Computed values

We ran DFT (PBEsol) on SrZn2P2 (P-3m1) (under +3% shear between [11-20] and [0001]) and found that its average nearest-neighbor distance is 2.540 angstrom, its smallest first-neighbour distance of phosphorus is 2.423 angstrom and its d_max from P to its first coordination shell is 2.500 angstrom.

We ran DFT (PBE) on W2Al (P4_2/mnm) ((110) biaxial strain, ε_∥ = +1%, ε_⊥ = 0) and found that its average nearest-neighbor distance is 2.584 angstrom, its smallest first-neighbour distance of tungsten is 2.516 angstrom and its d_max from W to its first coordination shell is 3.197 angstrom.